Computed values

At the scalar-relativistic r²SCAN level, the Si–Te pair (neutral atoms, isolated) (putative electronic ground state) shows a highest occupied molecular orbital energy at a separation of 1.2 Å of -3.87 eV, a highest occupied molecular orbital energy at a separation of 1.3 Å of -4.25 eV, a highest occupied molecular orbital energy at a separation of 1.4 Å of -4.65 eV, a highest occupied molecular orbital energy at a separation of 1.5 Å of -5.03 eV, a highest occupied molecular orbital energy at a separation of 1.6 Å of -5.37 eV and a highest occupied molecular orbital energy at a separation of 1.8 Å of -5.91 eV. At the scalar-relativistic r²SCAN level, the He–N pair (neutral atoms, isolated) (putative electronic ground state) shows a highest occupied molecular orbital energy at a separation of 0.6 Å of -7.34 eV, a highest occupied molecular orbital energy at a separation of 0.7 Å of -6.98 eV, a highest occupied molecular orbital energy at a separation of 0.8 Å of -6.66 eV, a highest occupied molecular orbital energy at a separation of 0.9 Å of -6.40 eV, a highest occupied molecular orbital energy at a separation of 1 Å of -6.21 eV and a highest occupied molecular orbital energy at a separation of 1.1 Å of -6.08 eV. According to scalar-relativistic r²SCAN, an isolated pair of neutral Se and Pd atoms (lowest electronic state found) has a highest occupied molecular orbital energy at a separation of 0.3 Å of -5.49 eV, a highest occupied molecular orbital energy at a separation of 0.4 Å of -1.00 eV, a highest occupied molecular orbital energy at a separation of 0.45 Å of -6.12 eV, a highest occupied molecular orbital energy at a separation of 0.5 Å of -6.73 eV, a highest occupied molecular orbital energy at a separation of 0.6 Å of -5.96 eV and a highest occupied molecular orbital energy at a separation of 0.7 Å of -6.27 eV. According to scalar-relativistic r²SCAN, the W–Bi pair (neutral atoms, isolated) (putative electronic ground state) has a highest occupied molecular orbital energy at a separation of 1 Å of -5.00 eV, a highest occupied molecular orbital energy at a separation of 1.1 Å of -5.09 eV, a highest occupied molecular orbital energy at a separation of 1.2 Å of -5.10 eV, a highest occupied molecular orbital energy at a separation of 1.3 Å of -4.82 eV, a highest occupied molecular orbital energy at a separation of 1.4 Å of -4.73 eV and a highest occupied molecular orbital energy at a separation of 1.5 Å of -4.10 eV. According to scalar-relativistic r²SCAN, an isolated pair of neutral C and Rb atoms (lowest electronic state found) has a highest occupied molecular orbital energy at a separation of 0.4 Å of -3.48 eV, a highest occupied molecular orbital energy at a separation of 0.45 Å of -3.43 eV, a highest occupied molecular orbital energy at a separation of 0.5 Å of -3.56 eV, a highest occupied molecular orbital energy at a separation of 0.6 Å of -4.10 eV, a highest occupied molecular orbital energy at a separation of 0.7 Å of -4.35 eV and a highest occupied molecular orbital energy at a separation of 0.8 Å of -4.04 eV. According to scalar-relativistic r²SCAN, the He–Nb pair (neutral atoms, isolated) (putative electronic ground state) has a highest occupied molecular orbital energy at a separation of 1.3 Å of -3.27 eV, a highest occupied molecular orbital energy at a separation of 1.4 Å of -3.31 eV, a highest occupied molecular orbital energy at a separation of 1.5 Å of -3.34 eV, a highest occupied molecular orbital energy at a separation of 1.6 Å of -3.37 eV, a highest occupied molecular orbital energy at a separation of 1.8 Å of -3.42 eV and a highest occupied molecular orbital energy at a separation of 2 Å of -3.48 eV. At the scalar-relativistic r²SCAN level, an isolated pair of neutral Cd and Sb atoms (lowest electronic state found) shows a highest occupied molecular orbital energy at a separation of 0.8 Å of -1.51 eV, a highest occupied molecular orbital energy at a separation of 0.9 Å of -1.40 eV, a highest occupied molecular orbital energy at a separation of 1 Å of -4.50 eV, a highest occupied molecular orbital energy at a separation of 1.1 Å of -6.48 eV, a highest occupied molecular orbital energy at a separation of 1.2 Å of -6.00 eV and a highest occupied molecular orbital energy at a separation of 1.3 Å of -5.83 eV. At the scalar-relativistic r²SCAN level, the Cu–Cs pair (neutral atoms, isolated) (putative electronic ground state) shows a highest occupied molecular orbital energy at a separation of 0.8 Å of -2.51 eV, a highest occupied molecular orbital energy at a separation of 0.9 Å of -2.85 eV, a highest occupied molecular orbital energy at a separation of 1 Å of -3.10 eV, a highest occupied molecular orbital energy at a separation of 1.1 Å of -3.17 eV, a highest occupied molecular orbital energy at a separation of 1.2 Å of -3.16 eV and a highest occupied molecular orbital energy at a separation of 1.3 Å of -3.12 eV. At the scalar-relativistic r²SCAN level, the Mg–Ru pair (neutral atoms, isolated) (putative electronic ground state) shows a highest occupied molecular orbital energy at a separation of 0.2 Å of -3.65 eV, a highest occupied molecular orbital energy at a separation of 0.25 Å of -3.51 eV, a highest occupied molecular orbital energy at a separation of 0.3 Å of -3.42 eV, a highest occupied molecular orbital energy at a separation of 0.35 Å of -3.66 eV, a highest occupied molecular orbital energy at a separation of 0.4 Å of -3.77 eV and a highest occupied molecular orbital energy at a separation of 0.45 Å of -5.45 eV. At the scalar-relativistic r²SCAN level, an isolated pair of neutral C and Hg atoms (lowest electronic state found) shows a highest occupied molecular orbital energy at a separation of 0.2 Å of -6.85 eV, a highest occupied molecular orbital energy at a separation of 0.25 Å of -6.76 eV, a highest occupied molecular orbital energy at a separation of 0.3 Å of -6.34 eV, a highest occupied molecular orbital energy at a separation of 0.35 Å of -6.00 eV, a highest occupied molecular orbital energy at a separation of 0.4 Å of -5.84 eV and a highest occupied molecular orbital energy at a separation of 0.45 Å of -5.73 eV. According to scalar-relativistic r²SCAN, the Na–Mo pair (neutral atoms, isolated) (putative electronic ground state) has a highest occupied molecular orbital energy at a separation of 0.5 Å of -4.50 eV, a highest occupied molecular orbital energy at a separation of 0.6 Å of -4.09 eV, a highest occupied molecular orbital energy at a separation of 0.7 Å of -3.86 eV, a highest occupied molecular orbital energy at a separation of 0.8 Å of -3.61 eV, a highest occupied molecular orbital energy at a separation of 0.9 Å of -3.22 eV and a highest occupied molecular orbital energy at a separation of 1 Å of -3.50 eV. At the scalar-relativistic r²SCAN level, the Zr–Pb pair (neutral atoms, isolated) (putative electronic ground state) shows a highest occupied molecular orbital energy at a separation of 0.35 Å of -2.97 eV, a highest occupied molecular orbital energy at a separation of 0.4 Å of -3.22 eV, a highest occupied molecular orbital energy at a separation of 0.45 Å of -3.18 eV, a highest occupied molecular orbital energy at a separation of 0.5 Å of -3.72 eV, a highest occupied molecular orbital energy at a separation of 0.6 Å of -3.98 eV and a highest occupied molecular orbital energy at a separation of 0.7 Å of -4.49 eV.